1. interstitial C at the asymmetric 53° (12 -10 -2 3)/(-4 -6 10 13) grain boundary in hcp Ru, position 37 in the MLIP stability order of 123 sites (most stable = 1), coverage of 0.77 solute atoms per nm²: RPBE (remark: not checked against measurements) solute energy relative to that at its most favourable site in bulk Ru (negative values indicate a segregation tendency) -0.64 eV